{"formula": "ZnMn3C(110)", "sg": "No. 221", "case": "top layer a half layer of Mn, then MnZnC", "xc": "DFT-r2SCAN", "vacuum work function [eV]": 3.44}
{"formula": "Zn2Sr2O2SeS", "sg": "No. 156", "case": "missing Sr atom, 1b site (1/3, 2/3, 0.49), under the growth conditions most favorable for the defect", "xc": "r2SCAN with HSE06 band edges", "energy of defect formation with the Fermi level at the gap centre [eV]": 2.94}
{"formula": "delafossite CuRhO2", "sg": "R-3m", "case": "(01-12) surface, ending in O over CuRh, from the bulk band edges", "xc": "DFT-HSE06", "E_vac − E_CBM [eV]": 3.36}
{"formula": "LuV0.5Co0.5O3", "sg": "No. 62", "case": "disordered solid solution", "xc": "r2SCAN+U", "average V–O bond length [angstrom]": 1.97, "average Co–O bond length [angstrom]": 2.01}
{"formula": "Ti5CN4(0001)", "sg": "No. 166", "case": "top layer a half layer of Ti, then N, Ti, N and Ti", "xc": "DFT-r2SCAN", "directionally averaged tensile surface stress [N/m]": 0.0}
{"formula": "boron thiophosphate (BPS4)", "sg": "No. 23", "case": "Ge dopant on a B site", "xc": "r2SCAN+rVV10 with HSE06 band edges", "(+1/0) defect level above the top of the valence band [eV]": 1.68, "donor ionization energy (+1/0) [eV]": 1.41, "acceptor ionization energy (0/−1) [eV]": 1.92, "(0/−1) defect level below the bottom of the conduction band [eV]": 1.17}
{"formula": "Ti", "sg": "Fmmm", "case": "(001) surface, ending in Ti over Ti", "xc": "DFT-r2SCAN", "E_surf [J m⁻²]": 1.79, "lab value": "Ti (phase not stated): mean surface energy = 1.69 J/m² (solid-vapor, at the melting point)"}
{"formula": "USe2O7", "sg": "No. 2", "xc": "DFT-HSE06", "calculated E_g (1L) [eV]": 4.43}
{"formula": "CsC2O2(001)", "sg": "No. 12", "case": "top layer Cs, then 2 O, from the bulk band edges", "xc": "DFT-r2SCAN", "ionization energy [eV]": 3.86}
{"formula": "CuHg2AlSe4", "sg": "I-4", "case": "(102) surface, ending in Se over CuHg2AlSe2, from the bulk band edges", "xc": "r2SCAN+rVV10", "ionization energy [eV]": 5.29}
{"formula": "Ac2GeAt2", "sg": "No. 166", "xc": "r2SCAN+rVV10", "E above hull [meV atom⁻¹]": 0.0, "calculated density [g/cm^3]": 7.38, "ΔE_f with SOC [eV atom⁻¹]": -1.238}
{"formula": "Ba2GeAs2", "sg": "No. 14", "case": "Si dopant on an As site, 4e position (0.24, 0.1, 0.67), grown under conditions most conducive to this defect", "xc": "r2SCAN+rVV10 with HSE06 band edges", "energy of defect formation with the Fermi level at the gap centre [eV]": 1.39}
{"formula": "Sc2IrPt", "sg": "P4/mmm", "case": "(102) surface, ending in Sc2IrPt over Sc2IrPt", "xc": "DFT-r2SCAN", "E_surf [J m⁻²]": 1.48}
{"formula": "K2ZrB2O6", "sg": "No. 166", "case": "Be dopant on a B site", "xc": "r2SCAN with HSE06 band edges", "remark": "further charges may be stable", "zero-phonon transition energy for electron capture by the q = 0 defect [eV]": 4.24, "relaxation energy E_rel (electron capture, initial charge 0) [eV]": 1.35, "average phonon energy for electron capture in charge state 0 [meV]": 73, "lower bound on the HR factor for electron capture at charge 0": 18.6, "classical electron capture barrier ΔE_b (initial charge 0) [eV]": 1.53, "photoluminescence peak energy for radiative recombination of a conduction-band electron with the defect in charge state 0 [eV]": 2.88}
{"formula": "BaTiF6", "sg": "R-3m", "case": "F vacancy, in the growth that favours it most", "xc": "r2SCAN with HSE06 band edges", "formation energy E_f of the defect with charge +1 for a Fermi level at the top of the valence band [eV]": -4.63, "formation energy E_f of the defect with charge 0 for a Fermi level at the top of the valence band [eV]": 0.98}
{"formula": "Sn4Te5(10-10)", "sg": "No. 164", "case": "top layer Sn2Te, then SnTe2", "xc": "r2SCAN+rVV10", "vacuum work function [eV]": 4.59}
{"formula": "La11Y5O24", "sg": "C2", "case": "(110) surface, ending in La3O4 over LaO2, from the bulk band edges", "xc": "DFT-r2SCAN", "E_vac − E_CBM [eV]": 0.47}
{"formula": "c-boron nitride", "case": "complex formed by a missing N atom and an O dopant on a N site", "xc": "PBE0", "remark": "O_N–v_N can rearrange into a lower defect; at or just beyond a band edge in HSE06", "(+3/+2) defect level above the top of the valence band [eV]": 0.34, "(+3/+2) defect level below the bottom of the conduction band [eV]": 6.21}
{"formula": "zinc-blende indium monophosphide", "sg": "No. 216", "case": "Cr interstitial defect", "xc": "r2SCAN+rVV10 with HSE06 band edges", "remark": "further charges may be stable", "emission linewidth at 300 K for electron capture by the +2 charge state [eV]": 0.23}
{"formula": "KCuZrSe3", "sg": "Cmcm", "case": "N on Se's site, site 8f at 0 0.38 0.55, in the growth that favours it most", "xc": "r2SCAN with HSE06 band edges", "formation energy E_f of the defect with charge 0 for a Fermi level at the top of the valence band [eV]": 1.48, "formation energy E_f of the defect with charge -1 for a Fermi level at the top of the valence band [eV]": 1.48}
{"formula": "PtMg2Y(001)", "sg": "No. 63", "case": "top layer Mg, then YPt", "xc": "DFT-r2SCAN", "directionally averaged tensile surface stress [N/m]": 1.5}
{"formula": "AgSrP(10-11)", "sg": "No. 194", "case": "top layer a half layer of Sr, then Ag, from the bulk band edges", "xc": "DFT-r2SCAN", "ionization energy [eV]": 2.29}
{"formula": "PtNp(110)", "sg": "No. 63", "case": "top layer Pt, then Np", "xc": "DFT-r2SCAN", "out-of-plane displacement of outer platinum atoms (positive away from the slab centre) [angstrom]": -0.28}
{"formula": "InSiSe3", "sg": "No. 162", "case": "missing Se atom", "xc": "r2SCAN+rVV10 with HSE06 band edges", "emission linewidth at 300 K for electron capture by the +1 charge state [eV]": 0.41}
{"formula": "SiP2S6", "sg": "No. 146", "xc": "DFT-HSE06", "calculated E_g (1L) [eV]": 2.82}
{"formula": "GaAg2Ba6", "sg": "No. 69", "xc": "r2SCAN+rVV10", "exfoliation energy (E_exf) [meV Å⁻²]": 43.7, "exfoliation energy per atom [meV atom⁻¹]": 245, "monolayer density of states at the Fermi level [per eV per atom]": 0.80, "monolayer work function [eV]": 2.77, "net magnetisation M of the isolated layer [μB per formula unit]": 2.15}
{"formula": "CdI2-type titanium(IV) telluride", "case": "dilute P impurity", "xc": "r2SCAN+rVV10", "remark": "it replaces Te", "dissolution energy at saturation [eV]": 0.84, "solute misfit volume [Å³ per solute atom]": -4.0}
{"formula": "MnInAlTe4", "sg": "I-4", "case": "(100) surface, ending in half a plane of Te over MnInAl, from the bulk band edges", "xc": "r2SCAN+rVV10", "E_vac − E_CBM [eV]": 4.65}
{"formula": "barium metatitanate (BaTiO3)", "sg": "No. 20", "case": "Ta dopant on a Ti site, 4a site at (0.03, 0, 0)", "xc": "r2SCAN with HSE06 band edges", "remark": "further charges may be stable", "number of singly occupied orbitals in the +1 charge state": 0.00, "number of singly occupied orbitals in the 0 charge state": 1}
{"formula": "anatase titanium(IV) oxide", "sg": "No. 141", "case": "oxygen divacancy", "xc": "DFT-HSE06", "remark": "shallow levels aren't counted", "only stable charge state [e]": 4}
{"formula": "Ga4CdAs4S", "sg": "No. 160", "case": "Ga antisite on the Cd site, under the most favorable growth conditions for the defect", "xc": "r2SCAN with HSE06 band edges", "energy of defect formation with the Fermi level at the gap centre [eV]": 0.27}
{"formula": "Cs2RbFeC6N6(001)", "sg": "No. 14", "case": "top layer N (out of CsN), then Cs (out of CsN) and C, from the bulk band edges", "xc": "DFT-r2SCAN", "ionization energy [eV]": 5.70}